With r2SCAN+U, we obtain for monoclinic F6FeMg [No. 5] (element: Li) an average Li intercalation voltage of 6.67 V and a gravimetric capacity when filled with Li of 133 mAh/g. With DFT (PBE), we obtain for rhombohedral Ni9Sc2Ti [No. 166] a net spin moment of 0.00 μB/atom. With DFT (r2SCAN), we obtain for B2 CdY a density ρ of 6.40 g/cc, a formation energy with respect to competing phases of -63 meV/atom, a cohesion energy of 2.99 eV per atom and a DOS(EF) of 0.82 per eV per atom. Calculations on orthorhombic I2MgO7 [No. 31] with DFT (r2SCAN) yield a density ρ of 4.41 g/cc, a formation energy with respect to competing phases of 163 meV/atom and a cohesion energy of 3.13 eV per atom. Calculations on EuSc2Ge2 [I4/mmm] with DFT (PBE) yield a highest magnetic moment on any atom of 6.75 Bohr magnetons, a magnetization of 0.66 T, an absolute spin polarisation at the Fermi level of 27 % and a magnetic energy difference ΔE = E_other − EFM (lowest-energy other order) of 1 meV per magnetic atom. Calculations on hexagonal CK4O3Te2 [No. 187] with DFT (r2SCAN) yield a formation energy of -1.54 eV per atom. Calculations on hexagonal B2Co3PTa3 [No. 189] (compare: unasked) with BEEF-vdW yield a BEEF-vdW formation energy of -0.636 eV per atom and a σ(ΔEf) over the BEEF-vdW ensemble of 0.110 eV per atom. Calculations on NaCoGeO4 [P-6] with DFT (r2SCAN) yield a density ρ of 5.57 g/cc and a cohesion energy of 4.68 eV per atom. With r2SCAN+rVV10, we obtain for HgSnMo2S4 [R-3m] a density ρ of 6.58 g/cc, a formation energy with respect to competing phases of 89 meV/atom, a cohesion energy of 4.22 eV per atom and a DOS(EF) of 0.21 per eV per atom. With DFT (r2SCAN), we obtain for orthorhombic BaGe3Pd5 [No. 63] (spin polarization neglected) a density ρ of 8.70 g/cc, a cohesion energy of 4.45 eV per atom and a DOS(EF) of 0.40 per eV per atom. Calculations on monoclinic AgCuF6K2 [No. 11] with DFT (r2SCAN) yield a density ρ of 4.14 g/cc, a formation energy with respect to competing phases of 12 meV/atom, a cohesion energy of 3.60 eV per atom and a DOS(EF) of 0.11 per eV per atom. With DFT (r2SCAN), we obtain for U3AsP3 [R3c] a net spin moment of 0.86 μB/atom.